{"formula": "clean AlN(0001)-2×2 with Al adatoms", "case": "reaction HCl(g) → Cl* + H* (dissociative adsorption; Cl goes to the Al rest atom and H to the Al adatom) at an adatom and the nearest rest atom (bare Al and bare Al), 1.00 nm² cell", "xc": "r2SCAN+rVV10", "interatomic distance of the newly created Cl-Al bond in the reaction product [Å]": 2.16, "interatomic distance of the newly created H-Al bond in the reaction product [Å]": 1.76}